Computed values

According to r2SCAN, the (130) Ti4ZnN2 surface (space group Cmcm, no. 63) (remark: on (130), N next to Ti, H to Ti and Zn) has an energy of NH3's fragments side by side in r2SCAN of -2.00 eV. At the r2SCAN level, the (131) HoNiSi2 surface (space group Cmcm, no. 63) (remark: on (131), N next to Ho and Ni, H to Ho, Ni and Si) shows an energy of NH3's fragments side by side in r2SCAN of -1.04 eV.